Q: What does r2SCAN+rVV10 give for orthorhombic As1 K1 Na1 Se3 (Cmcm)?
A: The absorptive part of the interband relative permittivity at 3 eV is 2.0 and the absorptive part of the interband relative permittivity at 5 eV is 5.4.